Computed values

- ReNiP (space group P-62m): PET-OMat-S (machine-learned potential) heat of formation -0.28 eV per atom
- Pb2ZnSe3 (space group Immm): PET-OMat-S (machine-learned potential) heat of formation -0.47 eV per atom
- ordered RuGe$_{0.25}$Si$_{0.75}$ (space group R3): DFT-r2SCAN heat of formation -0.54 eV per atom
- ordered In$_{0.5}$Ga$_{0.5}$Se (space group P$\bar{6}$m2): PET-OMat-S+D3(BJ) (machine-learned potential) heat of formation -0.51 eV per atom
- InB$_{6}$P$_{2}$Sb$_{5}$ (space group R3m): DFT-PBEsol heat of formation 0.25 eV per atom
- FeNi$_{4}$S$_{8}$ (space group R$\bar{3}$m): DFT-PBE (remark: doubtful) heat of formation -0.24 eV per atom
- La$_{3}$Sc$_{2}$N$_{5}$ (space group C2/m): DFT-PBEsol heat of formation -1.52 eV per atom
- WC-type niobium nitride: PW91 heat of formation -1.20 eV per atom [observed: NbN (ε, hexagonal, P63/mmc): formation enthalpy = -236.6 kJ/mol, or -1.226 eV/atom]
- Ti6Co16Ge7 (space group Fm-3m): DFT-PBE heat of formation -0.38 eV per atom
- trigonal Al₂GaInO₆ (space group P-3m1, No. 164): MACE-MPA-0 (machine-learned potential) heat of formation -2.47 eV per atom
- In$_{2}$Ga$_{2}$N$_{3}$Sb (space group Pm): DFT-PBEsol heat of formation -0.06 eV per atom
- Zn6S5Se (space group P3m1): DFT-PBE (remark: doubtful: it includes the strain energy of another functional's geometry) heat of formation -0.79 eV per atom
- NiTi2 (space group Fm-3m): SevenNet-l3i5 (machine-learned potential) heat of formation -0.07 eV per atom [observed: NiTi2 (cubic, Fd-3m): formation enthalpy = -80.8 kJ/mol (298 K)]
- Pd$_{3}$AgSn (space group R3m): DFT-PBE heat of formation 0.05 eV per atom
- gallium(III) telluride (space group Cc): DFT (LDA) heat of formation -0.25 eV per atom [observed: Ga2Te3 (F-43m): formation enthalpy = -199 kJ/mol, or -0.4125 eV/atom (298 K, calorimetry)]
- TaSnPt$_{2}$S$_{8}$ (space group P2/m): rev-vdW-DF2 heat of formation -0.58 eV per atom